Calculated properties

Task: estimate the DFT-r2SCAN result for the Zr–H complex (Zr_Ga–H_i) in monoclinic Ga2O3 (charge 0, at a 6-fold site of Ga, Cs symmetry, local vibrational mode: the 2nd highest of 3).
Answer: harmonic wavenumber 1304 cm-1, harmonic wavenumber (80-site cell, one k-point) 1310 cm-1, harmonic wavenumber (D in place of the defect's H) 965 cm-1 and harmonic wavenumber (¹⁸O in place of ¹⁶O at an O 2.25 Å from the defect's H) 1300 cm-1